Computed values

Task: estimate the transition-state theory on rev-vdW-DF2//r²SCAN+rVV10 result for tricarbonyl(trimethylenemethane)ruthenium adsorbed on a full inhibitor layer of butanethiol (bound by BuSH → C4H9* + S* + ½ H2; 2.7 per nm²) on bare (110) face of tungsten (supercell area of 1.48 nm²) (remark: not checked against measurements; with estimated vibrations).
Answer: lg(k_des/s⁻¹), molecular desorption, T = 150 °C 12.8

Task: estimate the transition-state theory on rev-vdW-DF2//r²SCAN+rVV10 result for (1-ethyl-1,4-cyclohexadiene)(ethylbenzene)ruthenium adsorbed on a full inhibitor layer of bis(dimethylamino)dimethylsilane (bound by SiMe2(NMe2)2 + H* → SiC4H12N* + C2H7N; 0.7 per nm²) on methylated a-SiO₂ (SiOCH model) with 2.8 Si-CH₃ and 1.4 OH per nm² (supercell area of 1.45 nm²) (remark: not checked against measurements; one patch of a glass that a learned potential made; the slab may have a lower form; with estimated vibrations).
Answer: lg(k_des/s⁻¹), molecular desorption, T = 150 °C 12.6

Task: estimate the transition-state theory on r²SCAN+rVV10 result for tetrakis(dimethylamido)hafnium adsorbed on a full inhibitor layer of ethanethiol (bound by EtSH → C2H5S* + ½ H2; 6.3 per nm²) on bare (0001) face of ruthenium (supercell area of 1.57 nm²) (remark: not checked against measurements; with estimated vibrations).
Answer: lg(k_des/s⁻¹), molecular desorption, T = 150 °C 12.2

Task: estimate the transition-state theory on r²SCAN+rVV10 result for tricarbonyl(trimethylenemethane)ruthenium adsorbed on a full inhibitor layer of benzotriazole (bound by benzotriazole → C6H4N3* + ½ H2; 4.7 per nm²), less one molecule per cell, on bare (111) face of copper (supercell area of 1.48 nm²) (remark: not checked against measurements; with estimated vibrations).
Answer: lg(k_des/s⁻¹), molecular desorption, T = 150 °C 12.0

Q: What does transition-state theory on rev-vdW-DF2//r²SCAN+rVV10 give for tricarbonyl(trimethylenemethane)ruthenium adsorbed on β-phase Si₃N₄(0001) covered by 6.0 OH and 6.0 NH per nm² (supercell area of 1.50 nm²) (remark: not checked against measurements; the slab has a lower form)?
A: The lg(k_des/s⁻¹), molecular desorption, T = 150 °C is 12.6.

Task: estimate the transition-state theory on HSE06-D3(BJ)//r²SCAN+rVV10 result for MoO2Cl2 adsorbed on a full inhibitor layer of chlorotrimethylsilane (bound by SiMe3Cl + H* → SiC3H9* + HCl; 2.7 per nm²) on a-Al₂O₃ (7.2 OH/nm²) (supercell area of 1.11 nm²) (remark: not checked against measurements; one patch of a glass that a learned potential made; the slab has a lower form; with estimated vibrations).
Answer: lg(k_des/s⁻¹), molecular desorption, T = 250 °C 11.3 and lg(k_des/s⁻¹), molecular desorption, T = 400 °C 12.9

Task: estimate the transition-state theory on optB88-vdW//r²SCAN+rVV10 result for tricarbonyl(trimethylenemethane)ruthenium adsorbed on a full inhibitor layer of hexafluoroacetylacetone (enol) (bound by Hhfac → C5HO2F6* + ½ H2; 2.8 per nm²) on pristine (100) surface of TiN (supercell area of 1.78 nm²) (remark: not checked against measurements; its electronic state is in doubt; with estimated vibrations).
Answer: lg(k_des/s⁻¹), molecular desorption, T = 150 °C 12.2

Task: estimate the transition-state theory on optB88-vdW//r²SCAN+rVV10 result for PCl3 adsorbed on H-passivated Si(100)-2×1 with each dimer atom bonded to one H (supercell area of 1.18 nm²) (remark: not checked against measurements).
Answer: lg(k_des/s⁻¹), molecular desorption, T = 150 °C 12.0 and lg(k_des/s⁻¹), molecular desorption, T = 250 °C 12.7